Relaxed structures from a DFT study of these cases:
- P on Si's site with added H near the interface of nitrided SiO2 on the polar faces of 4H-SiC
- P on Si's site near the interface of nitrided SiO2 on the polar faces of 4H-SiC

They can include metastable forms and reference structures, such as a clean host or a free molecule. Learned potentials proposed many of the starting structures, and made any amorphous part.

A periodic cell (C83H4N13O62PSi121, charge +2), relaxed in HSE06:
284
Lattice="11.0972 0 0 -0.4268 11.089 0 -0.4669 -0.38 26.8402" pbc="T T T"
C 7.985 0.705 0.556
C 2.025 2.065 0.731
C 3.283 7.295 0.698
C 0.2 7.95 0.688
C 10.126 2.944 0.816
C 6.334 6.522 0.761
N 5.002 1.382 0.947
C 1.211 5.064 0.883
N 8.368 8.791 0.909
N 5.401 9.572 0.89
N 10.539 10.974 0.92
N 7.09 3.613 0.995
N 4.19 4.289 0.998
N 9.243 5.828 1.033
N 2.446 10.254 0.965
Si 9.724 1.139 1.313
Si 5.022 7.858 1.288
Si 1.987 8.553 1.334
Si 10.041 9.291 1.299
Si 7.099 10.014 1.26
Si 1.573 0.329 1.363
Si 6.679 1.906 1.355
Si 3.755 2.594 1.37
Si 0.761 3.336 1.432
Si 8.771 4.14 1.44
Si 5.838 4.783 1.445
Si 2.943 5.522 1.433
Si 8.041 7.082 1.412
Si 4.136 10.763 1.37
Si -0.165 6.254 1.473
C 9.677 1.138 3.224
C 4.988 7.778 3.211
C 1.987 8.5 3.238
C 10.119 9.242 3.22
C 7.123 10.034 3.197
C 1.573 0.383 3.262
C 6.705 1.861 3.254
C 3.709 2.597 3.273
C 0.741 3.34 3.305
C 8.825 4.093 3.314
C 5.851 4.834 3.318
C 2.878 5.569 3.308
C -0.126 6.292 3.33
C 7.972 7.062 3.293
C 4.138 10.737 3.263
Si 8.831 10.49 3.84
Si 6.273 0.146 3.875
Si 3.284 0.875 3.882
Si 0.292 1.611 3.874
Si 8.4 2.359 3.886
Si 5.423 3.095 3.897
Si 2.45 3.836 3.91
Si 10.54 4.566 3.919
Si 7.55 5.335 3.924
Si 4.578 6.069 3.907
Si 1.585 6.79 3.904
Si 9.682 7.541 3.902
Si 6.692 8.304 3.86
Si 3.705 9.009 3.859
Si 0.716 9.74 3.862
C 6.274 0.144 5.786
C 3.288 0.88 5.787
C 0.291 1.615 5.776
C 8.403 2.359 5.788
C 5.429 3.1 5.796
C 2.442 3.84 5.804
C 10.539 4.576 5.806
C 7.549 5.331 5.812
C 4.574 6.07 5.803
C 1.581 6.792 5.803
C 9.679 7.538 5.797
C 6.687 8.289 5.778
C 3.705 9.009 5.777
C 0.719 9.736 5.77
C 8.828 10.484 5.757
Si 1.575 0.375 6.344
Si 9.677 1.117 6.366
Si 6.701 1.865 6.409
Si 3.726 2.609 6.389
Si 0.726 3.346 6.381
Si 8.823 4.092 6.397
Si 5.845 4.832 6.418
Si 2.872 5.57 6.41
Si -0.136 6.308 6.401
Si 7.969 7.056 6.413
Si 4.989 7.789 6.413
Si 2.002 8.512 6.395
Si 10.107 9.257 6.383
Si 7.121 10.002 6.399
Si 4.142 10.734 6.386
C 1.577 0.373 8.251
C 9.675 1.117 8.264
C 6.7 1.869 8.311
C 3.732 2.612 8.291
C 0.722 3.35 8.283
C 8.818 4.097 8.279
C 5.839 4.828 8.317
C 2.871 5.569 8.302
C -0.14 6.313 8.289
C 7.973 7.052 8.317
C 4.984 7.786 8.317
C 1.997 8.509 8.313
C 10.108 9.256 8.297
C 7.119 10.001 8.308
C 4.144 10.737 8.304
Si -0.148 -0.107 8.823
Si 2.025 2.112 8.787
Si 2.444 10.226 8.844
Si 7.975 0.633 8.93
Si 4.998 1.376 8.933
Si 10.078 2.851 8.851
Si 7.123 3.602 8.933
Si 4.138 4.339 8.948
Si 1.158 5.107 8.885
Si 9.258 5.813 8.928
Si 6.264 6.554 8.944
Si 0.283 8.02 8.938
Si 8.399 8.776 8.936
Si 5.417 9.498 8.947
Si 3.286 7.283 8.955
C 2.033 2.029 10.718
C 10.076 2.845 10.707
C -0.067 -0.085 10.802
C 8.007 0.638 10.834
C 4.996 1.375 10.839
C 7.13 3.606 10.83
C 1.16 5.094 10.755
C 9.263 5.81 10.832
C 6.262 6.557 10.844
C 8.419 8.801 10.838
C 2.391 10.263 10.839
C 4.123 4.322 10.866
C 3.263 7.293 10.87
C 0.273 8.015 10.853
C 5.391 9.501 10.857
P 1.591 0.387 10.983
Si 0.694 3.342 11.161
Si 8.85 4.08 11.439
Si 7.983 7.056 11.443
Si 9.708 1.181 11.451
Si 6.713 1.886 11.45
Si 3.732 2.595 11.5
Si 5.857 4.829 11.487
Si 2.833 5.547 11.504
Si -0.133 6.269 11.493
Si 4.976 7.761 11.51
Si 1.951 8.479 11.512
Si 10.126 9.254 11.496
Si 7.114 10.011 11.468
Si 4.155 10.761 11.493
H 1.553 0.393 12.774
C 0.751 3.284 12.885
C 9.741 1.173 13.337
C 6.685 1.891 13.315
C 8.904 4.054 13.349
C 7.994 7.067 13.302
C 7.106 10.017 13.348
C 3.676 2.603 13.404
C 5.899 4.837 13.392
C 2.817 5.508 13.431
C -0.131 6.256 13.434
C 4.959 7.729 13.425
C 1.951 8.506 13.388
C 10.123 9.324 13.398
C 4.113 10.725 13.381
C 1.568 0.434 13.907
Si 8.407 2.364 13.93
Si 2.206 3.75 13.905
Si -0.377 4.399 13.889
Si 7.66 5.337 13.928
Si 6.263 0.173 13.971
Si 0.321 1.881 14.015
Si 5.434 3.139 14.016
Si 9.669 7.58 13.975
Si 6.694 8.268 13.983
Si 3.673 8.981 13.958
Si 8.802 10.557 13.957
Si 3.37 0.907 14.139
Si 4.548 5.964 14.069
Si 1.557 6.726 14.108
Si 0.7 9.702 14.195
C 0.71 3.367 15.206
O 7.953 5.448 15.532
H 6.71 8.268 15.461
O 8.429 2.189 15.56
O 3.458 8.927 15.57
O 8.584 10.743 15.583
N 6.343 0.428 15.701
O 3.715 0.994 15.727
O 4.539 5.67 15.696
N 9.503 7.764 15.679
N 5.419 3.127 15.764
N 1.622 6.759 15.875
N 0.73 9.364 15.894
Si 7.965 0.759 16.213
H 0.68 3.381 16.292
Si 2.135 8.382 16.345
Si 5.141 1.501 16.354
Si 8.983 6.303 16.444
O 10.351 5.421 16.688
Si 5.02 4.51 16.758
Si 10.458 8.733 16.76
Si 0.6 6.214 17.207
O 6.124 5.199 17.718
O 7.944 0.879 17.782
O 3.925 3.923 17.832
O 8.224 6.767 17.753
O 0.013 7.632 17.755
O 2.615 8.34 17.852
O 9.756 9.664 17.864
O 5.008 1.569 17.959
Si 6.882 6.361 18.549
O 1.152 5.614 18.622
O 5.974 7.689 18.699
O 0.303 0.629 18.81
Si 4.019 2.595 18.78
O 2.56 1.932 18.919
Si 10.022 10.472 19.242
Si 7.632 0.392 19.291
O 6.044 10.345 19.312
O 2.071 10.375 19.34
Si 2.484 8.816 19.383
Si 1.748 0.706 19.548
O 9.016 -0.224 19.796
Si 5.552 8.848 19.753
O 7.45 5.812 19.942
Si 0.687 6.344 20.049
O 3.964 8.774 20.005
O 7.406 1.736 20.144
O 10.149 6.195 20.132
O 1.441 7.801 20.101
O 4.595 2.832 20.253
O -0.367 9.819 20.577
Si 8.81 5.508 20.769
O 8.922 3.883 20.865
O 1.456 0.853 21.144
O 6.249 8.468 21.147
Si 7.911 2.709 21.351
O 1.196 5.631 21.412
Si 5.121 2.628 21.767
Si 0.226 10.695 21.835
O 6.543 3.391 21.904
O 5.429 1.086 22.172
O 8.571 6.12 22.233
O 7.637 10.417 22.172
O 8.634 1.84 22.51
Si 6.631 9.212 22.512
O 10.548 0.099 22.766
O 3.99 3.132 22.783
O 1.266 9.929 22.81
Si 8.988 0.341 23.008
Si 1.296 5.771 23.015
O 5.338 9.823 23.252
Si 5.289 0.24 23.543
Si 7.731 6.605 23.501
O 2.345 6.914 23.459
O 7.346 8.157 23.454
O 1.833 4.368 23.572
O 6.396 5.709 23.688
O -0.092 6.12 23.753
O 3.735 0.212 23.899
Si 3.189 3.67 24.062
Si 2.039 10.362 24.172
O 8.642 0.027 24.577
O 4.582 7.324 24.711
O 6.15 0.867 24.788
O 4.197 4.691 24.807
Si 5.292 5.872 24.841
O 8.637 6.533 24.818
Si 2.986 7.525 24.798
O 2.55 9.053 24.944
O 1.515 0.141 25.144
O 2.656 2.543 25.097
Si 10.125 6.054 25.104
O -0.048 2.172 25.233
O 8.273 2.374 25.371
Si 7.61 0.871 25.509
O 9.983 4.479 25.497
Si 1.429 1.661 25.688
Si 9.737 2.919 25.833
O 2.531 6.715 26.142
O -0.299 7.143 26.143
O 6.115 5.877 26.229
H 0.784 4.69 26.634

A periodic cell (C83H4N13O62PSi121, charge +1, net moment 1 μB), relaxed in HSE06:
284
Lattice="11.0972 0 0 -0.4268 11.089 0 -0.4669 -0.38 26.8402" pbc="T T T"
C 7.986 0.706 0.551
C 2.025 2.065 0.729
C 3.284 7.296 0.697
C 0.201 7.951 0.686
C 10.126 2.945 0.814
C 6.334 6.524 0.76
N 5.003 1.382 0.941
C 1.211 5.064 0.878
N 8.369 8.792 0.904
N 5.402 9.572 0.885
N 10.54 10.975 0.914
N 7.09 3.614 0.988
N 4.19 4.29 0.993
N 9.243 5.83 1.026
N 2.447 10.254 0.959
Si 9.725 1.139 1.315
Si 5.022 7.86 1.293
Si 1.988 8.554 1.336
Si 10.041 9.292 1.301
Si 7.1 10.013 1.262
Si 1.573 0.329 1.366
Si 6.679 1.907 1.355
Si 3.756 2.595 1.371
Si 0.762 3.338 1.433
Si 8.771 4.142 1.44
Si 5.838 4.785 1.445
Si 2.943 5.523 1.434
Si 8.041 7.083 1.413
Si 4.136 10.763 1.371
Si -0.165 6.255 1.473
C 9.677 1.139 3.22
C 6.706 1.862 3.248
C 4.988 7.779 3.209
C 1.988 8.501 3.234
C 10.119 9.243 3.216
C 7.124 10.034 3.192
C 1.573 0.384 3.256
C 3.71 2.598 3.268
C 0.741 3.341 3.301
C 8.825 4.095 3.308
C 5.851 4.836 3.313
C 2.879 5.571 3.303
C -0.125 6.293 3.325
C 7.972 7.063 3.289
C 4.139 10.738 3.259
Si 8.831 10.491 3.842
Si 6.274 0.147 3.877
Si 3.284 0.876 3.885
Si 0.293 1.611 3.877
Si 8.4 2.36 3.887
Si 5.424 3.096 3.897
Si 2.45 3.836 3.911
Si 10.54 4.568 3.92
Si 7.551 5.336 3.925
Si 4.578 6.07 3.91
Si 1.585 6.79 3.906
Si 9.683 7.542 3.903
Si 6.692 8.305 3.863
Si 3.705 9.01 3.862
Si 0.716 9.741 3.865
C 6.274 0.145 5.781
C 3.288 0.88 5.78
C 0.291 1.615 5.77
C 8.403 2.36 5.782
C 5.431 3.102 5.788
C 2.443 3.841 5.798
C 10.539 4.577 5.8
C 7.549 5.332 5.809
C 4.573 6.071 5.801
C 1.58 6.792 5.798
C 9.679 7.538 5.792
C 6.687 8.29 5.776
C 3.705 9.01 5.773
C 0.72 9.737 5.764
C 8.828 10.485 5.752
Si 1.575 0.375 6.357
Si 9.678 1.119 6.37
Si 6.701 1.866 6.41
Si 3.729 2.609 6.39
Si 0.725 3.346 6.385
Si 8.824 4.092 6.399
Si 5.845 4.831 6.419
Si 2.87 5.569 6.412
Si -0.135 6.309 6.403
Si 7.97 7.057 6.415
Si 4.988 7.792 6.416
Si 2.001 8.513 6.4
Si 10.108 9.257 6.388
Si 7.122 10.005 6.402
Si 4.142 10.737 6.391
C 1.578 0.372 8.244
C 9.675 1.117 8.254
C 6.699 1.869 8.309
C 3.736 2.614 8.274
C 0.723 3.35 8.27
C 8.819 4.097 8.278
C 5.839 4.83 8.315
C 2.869 5.569 8.3
C -0.14 6.314 8.287
C 7.972 7.054 8.315
C 4.983 7.788 8.315
C 1.997 8.51 8.303
C 10.108 9.257 8.285
C 7.119 10.003 8.306
C 4.143 10.738 8.295
Si -0.142 -0.105 8.846
Si 2.03 2.106 8.799
Si 7.979 0.637 8.929
Si 4.992 1.375 8.932
Si 10.085 2.847 8.851
Si 7.123 3.602 8.932
Si 4.136 4.334 8.946
Si 1.155 5.101 8.886
Si 9.258 5.813 8.927
Si 6.263 6.556 8.944
Si 0.284 8.027 8.936
Si 8.404 8.78 8.935
Si 5.412 9.504 8.947
Si 2.438 10.23 8.87
Si 3.28 7.287 8.954
C 2.038 2.052 10.676
C 10.08 2.844 10.706
C -0.089 -0.087 10.766
C 8.002 0.641 10.833
C 4.988 1.375 10.841
C 7.129 3.606 10.828
C 1.156 5.093 10.757
C 9.262 5.811 10.829
C 6.261 6.558 10.843
C 8.417 8.802 10.838
C 2.399 10.256 10.803
C 4.124 4.323 10.864
C 3.26 7.294 10.87
C 0.272 8.021 10.852
C 5.389 9.505 10.859
P 1.584 0.402 11.141
Si 0.711 3.327 11.163
Si 9.717 1.169 11.444
Si 6.705 1.884 11.446
Si 8.854 4.076 11.433
Si 7.984 7.059 11.439
Si 3.706 2.592 11.494
Si 5.854 4.828 11.48
Si 2.831 5.55 11.498
Si -0.132 6.277 11.486
Si 4.972 7.764 11.505
Si 1.954 8.502 11.507
Si 10.129 9.276 11.49
Si 7.112 10.014 11.464
Si 4.131 10.757 11.493
H 1.551 0.421 12.89
C 0.747 3.272 12.892
C 9.743 1.175 13.337
C 6.683 1.892 13.314
C 8.901 4.057 13.345
C 7.993 7.069 13.302
C 7.105 10.02 13.349
C 3.667 2.599 13.415
C 5.895 4.837 13.387
C 2.814 5.512 13.427
C -0.134 6.259 13.428
C 4.956 7.732 13.424
C 1.945 8.515 13.396
C 10.128 9.328 13.405
C 4.102 10.731 13.396
Si 8.411 2.364 13.922
Si 2.2 3.752 13.906
Si -0.377 4.399 13.881
Si 7.656 5.336 13.92
Si 6.258 0.175 13.969
Si 5.427 3.137 14.008
Si 9.671 7.584 13.97
Si 6.692 8.272 13.977
Si 3.667 8.983 13.961
Si 8.807 10.56 13.952
C 1.556 0.444 14.052
Si 0.324 1.88 14.051
Si 4.545 5.967 14.06
Si 1.551 6.729 14.1
Si 3.352 0.908 14.183
Si 0.699 9.718 14.229
C 0.697 3.399 15.212
O 7.94 5.443 15.53
H 6.709 8.269 15.455
O 8.437 2.193 15.558
O 3.458 8.906 15.578
O 8.597 10.741 15.586
N 6.359 0.43 15.704
O 4.54 5.673 15.693
N 9.504 7.75 15.682
O 3.745 1.004 15.764
N 5.437 3.134 15.762
N 1.615 6.736 15.877
N 0.73 9.332 15.924
Si 7.98 0.761 16.204
H 0.669 3.423 16.297
Si 2.135 8.355 16.347
Si 5.173 1.512 16.36
Si 8.976 6.292 16.437
Si 5.02 4.511 16.747
O 10.334 5.405 16.705
Si 10.458 8.707 16.771
Si 0.592 6.194 17.204
O 6.114 5.197 17.726
O 7.963 0.881 17.777
O 3.923 3.921 17.825
O 8.22 6.759 17.751
O 0.003 7.604 17.774
O 2.622 8.3 17.857
O 9.748 9.638 17.878
O 5.051 1.587 17.971
Si 6.879 6.358 18.544
O 1.148 5.594 18.624
O 5.975 7.69 18.698
O 0.309 0.615 18.801
Si 4.031 2.595 18.77
O 2.579 1.91 18.904
Si 10.022 10.463 19.239
Si 7.639 0.396 19.28
O 6.053 10.345 19.309
O 2.071 10.354 19.328
Si 2.488 8.797 19.376
Si 1.757 0.691 19.53
Si 5.556 8.85 19.748
O 9.024 -0.213 19.8
O 7.444 5.815 19.943
Si 0.685 6.335 20.042
O 3.968 8.775 20.006
O 7.403 1.736 20.14
O 10.146 6.193 20.136
O 1.447 7.789 20.108
O 4.584 2.841 20.253
O -0.368 9.814 20.579
Si 8.805 5.508 20.766
O 8.918 3.883 20.862
O 1.468 0.846 21.128
O 6.254 8.47 21.143
Si 7.907 2.708 21.345
O 1.189 5.622 21.41
Si 5.116 2.631 21.761
Si 0.231 10.697 21.827
O 6.539 3.39 21.9
O 5.425 1.088 22.166
O 8.568 6.117 22.232
O 7.648 10.411 22.173
O 8.629 1.84 22.506
Si 6.635 9.212 22.508
O 10.554 0.113 22.757
O 3.989 3.132 22.784
O 1.267 9.933 22.807
Si 8.993 0.344 23.005
Si 1.29 5.77 23.011
O 5.342 9.826 23.244
Si 5.292 0.243 23.539
Si 7.729 6.602 23.501
O 2.337 6.914 23.455
O 7.342 8.153 23.453
O 1.832 4.369 23.572
O 6.395 5.705 23.687
O -0.097 6.119 23.75
O 3.738 0.212 23.896
Si 3.187 3.67 24.062
Si 2.04 10.365 24.169
O 8.647 0.029 24.573
O 4.579 7.324 24.69
O 6.157 0.868 24.779
O 4.196 4.692 24.804
Si 5.29 5.874 24.839
O 8.636 6.533 24.816
Si 2.983 7.525 24.793
O 2.55 9.054 24.936
O 1.515 0.143 25.138
O 2.655 2.542 25.093
Si 10.124 6.053 25.105
O -0.047 2.173 25.229
O 8.277 2.373 25.365
Si 7.614 0.87 25.511
O 9.982 4.477 25.491
Si 1.428 1.662 25.691
Si 9.738 2.918 25.834
O 2.537 6.716 26.137
O -0.298 7.145 26.138
O 6.11 5.888 26.224
H 0.785 4.69 26.629

A periodic cell (C83H4N13O62PSi121), relaxed in HSE06:
284
Lattice="11.0972 0 0 -0.4268 11.089 0 -0.4669 -0.38 26.8402" pbc="T T T"
C 7.986 0.709 0.547
C 2.024 2.069 0.727
C 3.283 7.299 0.695
C 0.2 7.954 0.684
C 10.125 2.948 0.811
C 6.332 6.529 0.759
N 5.002 1.386 0.935
C 1.21 5.068 0.874
N 8.368 8.795 0.899
N 5.401 9.574 0.88
N 10.539 10.978 0.908
N 7.089 3.619 0.982
N 4.189 4.294 0.987
N 9.242 5.834 1.02
N 2.446 10.257 0.953
Si 9.725 1.142 1.316
Si 5.021 7.863 1.296
Si 1.987 8.558 1.336
Si 10.04 9.296 1.302
Si 7.099 10.015 1.263
Si 1.572 0.331 1.367
Si 6.677 1.912 1.354
Si 3.756 2.598 1.372
Si 0.761 3.342 1.434
Si 8.769 4.146 1.44
Si 5.837 4.788 1.445
Si 2.942 5.526 1.434
Si 8.04 7.086 1.414
Si 4.135 10.766 1.371
Si -0.166 6.259 1.472
C 9.676 1.143 3.215
C 6.705 1.866 3.242
C 4.987 7.783 3.207
C 1.987 8.504 3.23
C 10.118 9.246 3.211
C 7.123 10.038 3.188
C 1.572 0.387 3.251
C 3.709 2.602 3.263
C 0.74 3.345 3.296
C 8.823 4.099 3.304
C 5.85 4.84 3.309
C 2.878 5.574 3.299
C -0.126 6.297 3.32
C 7.971 7.067 3.286
C 4.138 10.742 3.254
Si 8.83 10.495 3.844
Si 6.273 0.151 3.877
Si 3.283 0.879 3.886
Si 0.292 1.614 3.878
Si 8.399 2.364 3.888
Si 5.424 3.1 3.897
Si 2.449 3.84 3.912
Si 10.538 4.572 3.92
Si 7.549 5.34 3.927
Si 4.577 6.074 3.912
Si 1.584 6.793 3.907
Si 9.682 7.545 3.905
Si 6.691 8.309 3.866
Si 3.704 9.015 3.865
Si 0.715 9.745 3.866
C 8.827 10.489 5.748
C 6.274 0.149 5.775
C 3.288 0.884 5.773
C 0.29 1.618 5.762
C 8.401 2.364 5.777
C 5.432 3.106 5.782
C 2.442 3.845 5.793
C 10.536 4.582 5.794
C 7.548 5.337 5.807
C 4.572 6.074 5.8
C 1.579 6.794 5.793
C 9.678 7.541 5.787
C 6.686 8.294 5.774
C 3.704 9.014 5.769
C 0.718 9.741 5.757
Si 1.575 0.378 6.363
Si 9.678 1.124 6.374
Si 6.7 1.87 6.413
Si 3.73 2.611 6.391
Si 0.723 3.349 6.386
Si 8.824 4.095 6.402
Si 5.843 4.835 6.423
Si 2.867 5.572 6.416
Si -0.136 6.312 6.406
Si 7.97 7.062 6.418
Si 4.985 7.797 6.42
Si 1.998 8.516 6.403
Si 10.108 9.261 6.391
Si 7.122 10.01 6.406
Si 4.141 10.742 6.395
C 1.577 0.374 8.233
C 9.674 1.123 8.246
C 6.697 1.873 8.308
C 3.739 2.617 8.261
C 0.72 3.354 8.258
C 8.818 4.1 8.276
C 5.837 4.834 8.314
C 2.867 5.572 8.3
C -0.141 6.317 8.287
C 7.97 7.059 8.313
C 4.981 7.793 8.315
C 1.994 8.512 8.292
C 10.108 9.259 8.276
C 7.118 10.007 8.305
C 4.142 10.743 8.286
Si 2.03 2.106 8.803
Si -0.137 -0.101 8.859
Si 7.983 0.643 8.932
Si 4.986 1.377 8.935
Si 10.088 2.848 8.852
Si 7.122 3.604 8.933
Si 4.132 4.332 8.948
Si 1.151 5.098 8.89
Si 9.257 5.817 8.928
Si 6.261 6.561 8.946
Si 0.284 8.035 8.937
Si 8.407 8.787 8.938
Si 2.433 10.236 8.884
Si 3.273 7.294 8.957
Si 5.407 9.513 8.952
C 2.039 2.066 10.643
C -0.096 -0.084 10.74
C 10.083 2.846 10.706
C 7.999 0.648 10.834
C 4.98 1.378 10.844
C 7.128 3.609 10.827
C 1.151 5.093 10.76
C 9.26 5.815 10.828
C 6.26 6.563 10.843
C 8.418 8.806 10.841
C 2.403 10.254 10.772
C 4.122 4.325 10.865
C 3.255 7.299 10.871
C 0.272 8.03 10.851
C 5.387 9.512 10.864
Si 0.726 3.312 11.167
P 1.586 0.415 11.27
Si 9.732 1.159 11.44
Si 6.697 1.885 11.445
Si 8.857 4.075 11.429
Si 7.983 7.066 11.438
Si 3.679 2.589 11.491
Si 5.849 4.831 11.476
Si 2.828 5.554 11.493
Si -0.131 6.286 11.48
Si 4.968 7.772 11.502
Si 1.956 8.53 11.505
Si 10.136 9.302 11.487
Si 7.11 10.021 11.463
Si 4.104 10.755 11.495
C 0.746 3.256 12.902
H 1.522 0.445 13.096
C 9.748 1.18 13.34
C 6.679 1.896 13.316
C 8.898 4.061 13.342
C 7.992 7.073 13.303
C 3.654 2.595 13.431
C 5.889 4.84 13.383
C 2.81 5.519 13.423
C -0.139 6.264 13.421
C 4.952 7.738 13.423
C 1.935 8.533 13.409
C 10.134 9.337 13.417
C 7.102 10.027 13.351
C 4.082 10.74 13.415
Si 8.415 2.365 13.915
Si 2.193 3.758 13.908
Si -0.377 4.401 13.872
Si 7.651 5.337 13.913
Si 8.812 10.567 13.95
Si 6.248 0.179 13.968
Si 5.418 3.136 14.002
Si 9.674 7.592 13.968
Si 6.689 8.278 13.972
Si 3.658 8.988 13.967
Si 0.333 1.878 14.101
Si 4.54 5.972 14.052
Si 1.544 6.734 14.092
C 1.532 0.463 14.236
Si 3.318 0.909 14.24
Si 0.697 9.75 14.278
C 0.688 3.439 15.218
O 7.922 5.439 15.529
H 6.708 8.272 15.452
O 8.446 2.199 15.556
O 3.459 8.879 15.589
O 8.609 10.739 15.59
N 6.378 0.433 15.708
O 4.539 5.679 15.69
N 9.504 7.734 15.688
O 3.78 1.017 15.806
N 5.456 3.145 15.762
N 1.606 6.706 15.881
N 0.732 9.286 15.962
Si 7.998 0.764 16.195
H 0.665 3.479 16.302
Si 5.209 1.526 16.367
Si 8.965 6.28 16.432
Si 2.137 8.32 16.352
Si 5.017 4.514 16.736
O 10.312 5.385 16.723
Si 10.459 8.675 16.788
Si 0.58 6.166 17.201
O 6.098 5.196 17.737
O 7.984 0.884 17.774
O 3.917 3.918 17.816
O 8.212 6.752 17.75
O -0.009 7.568 17.798
O 2.635 8.246 17.864
O 9.741 9.608 17.895
O 5.099 1.61 17.985
Si 6.872 6.358 18.54
O 1.142 5.567 18.628
O 5.971 7.692 18.698
O 0.309 0.603 18.797
Si 4.042 2.594 18.758
O 2.6 1.883 18.887
Si 10.02 10.453 19.238
Si 7.645 0.399 19.269
O 2.062 10.327 19.306
O 6.058 10.347 19.305
Si 2.491 8.774 19.367
Si 1.766 0.671 19.508
Si 5.556 8.854 19.743
O 9.026 -0.207 19.805
O 7.435 5.82 19.946
Si 0.68 6.324 20.033
O 3.969 8.78 20.011
O 7.399 1.734 20.137
O 10.141 6.191 20.14
O 1.452 7.773 20.115
O 4.568 2.852 20.253
O -0.371 9.809 20.584
Si 8.798 5.509 20.762
O 8.911 3.883 20.859
O 1.485 0.833 21.111
O 6.257 8.476 21.138
Si 7.9 2.707 21.34
O 1.179 5.612 21.408
Si 5.108 2.634 21.755
Si 0.235 10.7 21.818
O 6.533 3.39 21.896
O 5.418 1.091 22.16
O 8.564 6.112 22.232
O 7.66 10.407 22.176
O 8.622 1.842 22.503
Si 6.639 9.214 22.504
O 10.562 0.132 22.747
O 3.986 3.134 22.784
O 1.265 9.937 22.807
Si 8.999 0.349 23.003
Si 1.283 5.77 23.006
O 5.346 9.831 23.238
Si 5.294 0.246 23.534
Si 7.726 6.599 23.5
O 2.327 6.917 23.45
O 7.337 8.15 23.451
O 1.828 4.372 23.574
O 6.393 5.702 23.686
O -0.104 6.12 23.747
O 3.741 0.212 23.896
Si 3.184 3.673 24.062
Si 2.039 10.368 24.168
O 8.654 0.033 24.571
O 4.574 7.325 24.67
O 6.162 0.871 24.771
O 4.192 4.694 24.802
Si 5.286 5.877 24.836
O 8.633 6.534 24.815
Si 2.979 7.526 24.787
O 2.548 9.055 24.93
O 1.515 0.147 25.134
O 2.653 2.542 25.089
Si 10.121 6.055 25.106
O -0.048 2.176 25.226
O 8.278 2.376 25.36
Si 7.618 0.872 25.511
O 9.98 4.478 25.484
Si 1.426 1.664 25.693
Si 9.738 2.921 25.835
O 2.541 6.718 26.132
O -0.299 7.149 26.132
O 6.104 5.901 26.22
H 0.786 4.694 26.625
